## wurtzite gallium nitride [P63mc], complex formed by iron incorporated on the gallium sublattice and zinc incorporated on the gallium sublattice, charge 0, spin 2, about C1 symmetry, nucleus: Ga with 4 N at 1.94 to 1.99 Å, 3.19 Å from the atom with the most spin
HSE06 results
remark: the isotropic part lacks core polarization
isotropic hyperfine parameter a(⁶⁹Ga): 13.1 MHz
⁶⁹Ga anisotropic hyperfine parameter b (A∥ = a + 2b): 0.43 MHz

## ZB gallium arsenide, complex formed by a gallium-on-arsenic antisite defect and a gallium-on-arsenic antisite defect, charge -1, spin 1/2, about C1 symmetry, nucleus: Ga with 3 As at 2.45 to 2.53 Å and 1 Ga at 2.54 Å, 2.54 Å from the atom with the most spin
r²SCAN on HSE06 geometries results
remark: sensitive to the k-mesh; rough, as it's sensitive to the k-mesh; the isotropic part lacks core polarization; in a test radical the isotropic part was over 25% off the all-electron value
isotropic hyperfine parameter a(⁶⁹Ga): 95.7 MHz
⁶⁹Ga anisotropic hyperfine parameter b (A∥ = a + 2b): 11.1 MHz

## monoclinic gallium oxide, complex formed by lithium incorporated on the gallium sublattice and silicon incorporated on the gallium sublattice, charge 0, spin 1/2, on the Ga site with 4 O at a mean 1.84 Å and the Ga site with 4 O at a mean 1.84 Å, about C1 symmetry, nucleus: Ga with 6 O at 1.93 to 2.08 Å, 2.01 Å from the atom with the most spin
PBEsol on HSE06 geometries results
remark: the isotropic part lacks core polarization
isotropic hyperfine parameter a(⁶⁹Ga): -55.4 MHz
⁶⁹Ga anisotropic hyperfine parameter b (A∥ = a + 2b): -0.54 MHz